Computed values

Task: estimate the revTPSS result for a nanosheet of ordered GaSe$_{0.5}$S$_{0.5}$ (+2% uniaxial strain along a shortest lattice vector) (remark: doubtful).
Answer: IP 5.97 eV

Task: estimate the r2SCAN+rVV10 result for Cu$_{2}$Ni$_{2}$N (P4/mmm, No. 123) (-0.8% uniaxial strain along [110]) (remark: doubtful).
Answer: mean density of states in a window of roughly ±0.2 eV centred on E$_{F}$ 0.412 states/eV per atom and spin polarization P close to the Fermi level -42.19 %

Task: estimate the HSE06@PBE result for Na4SrSe2F2 (P4/mmm).
Answer: computed minimum direct band gap 2.441 eV

Task: estimate the MACE-MPA-0 (machine-learned potential) result for Al$_{3}$LaO$_{6}$ (R3, No. 146) (on the lattice of InAl3O6).
Answer: bulk modulus B 238 GPa

Task: estimate the DFT-r2SCAN result for CuAl (Pmmn, No. 59).
Answer: frequency of the lowest Γ-point optical mode (negative values denote imaginary frequencies) 122.6 cm⁻¹

Task: estimate the DFT (LDA) result for 4H-Cu (P6$_{3}$/mmc, No. 194) (remark: without LO-TO splitting).
Answer: top zone-centre optical mode 289 cm⁻¹

Q: What does r2SCAN+rVV10 give for GeSb$_{2}$Se$_{2}$Te$_{2}$ (R$\bar{3}$m, No. 166)?
A: The computed VBM–CBM gap is 0.00 eV.

Task: estimate the PBE+D3(BJ) result for W$_{3}$Nb$_{2}$S$_{5}$Se$_{5}$ (Cm, No. 8).
Answer: average volume per atom 19.1 Å³/atom

Q: What does DFT-r2SCAN give for CoRuSi$_{4}$ (R$\bar{3}$m, No. 166) (at 3 GPa)?
A: The unit-cell parameter a is 3.697 Å, the unit-cell parameter c is 20.46 Å, the ρ is 5.602 g/cm^3, the mean nearest-neighbour distance is 2.292 Å, the shortest bond length from Ru to its first coordination sphere is 2.435 Å and the maximum distance from Ru to its first-shell neighbors is 2.546 Å.

Q: What does SevenNet-0 (machine-learned potential) give for HgZnSeTe (R3m, No. 160)?
A: The formation energy per atom is -0.36 eV/atom.

Task: estimate the PBE+D3(BJ) result for ZrHfBr$_{3}$Cl$_{3}$ (P31m, No. 157) (remark: doubtful: the average over energy may be far from the value at the Fermi level itself, and can even change the other way).
Answer: mean density of states in a window of roughly ±0.2 eV centred on E$_{F}$ 0.299 states/eV per atom

Q: What does DFT-r2SCAN give for Ag$_{2}$ScAu (Fm$\bar{3}$m, No. 225)?
A: The average volume per atom is 18.1 Å³/atom.

Q: What does HSE06@PBE give for GeSi2O6 (C2) (-2% biaxial strain in the (001) plane)?
A: The computed minimum direct band gap is 6.898 eV.

Q: What does DFT-PBEsol give for InSc$_{2}$YN$_{4}$ (I$\bar{4}$m2, No. 119) (on the lattice of YSc2GaN4)?
A: The mean nearest-neighbour distance is 2.191 Å and the mean distance between the indium site and the 6 closest atoms is 2.306 Å.

Q: What does DFT (LDA) give for ZrSi3C4 (R3m)?
A: The mean density of states in a window of roughly ±0.2 eV centred on E$_{F}$ is 0.245 states/eV per atom.

Task: estimate the DFT-r2SCAN result for 51R-SiC.
Answer: formation energy per atom -0.36 eV/atom
In experiments on SiC (phase not stated), the formation enthalpy is -65.3 kJ/mol (298 K).